Calculated properties

c-In₂O₃, N–N complex (N_O–N_O), charge +2, spin 1, about C2 symmetry, nucleus: In with 4 O at 2.10 to 2.14 Å and 2 N at 2.25 Å, 2.25 Å from the atom with the most spin; r²SCAN on HSE06 geometries; ¹¹⁵In nuclear quadrupole coupling constant 200 MHz; N↑ − N↓ in the atom's Voronoi cell 0.018 electrons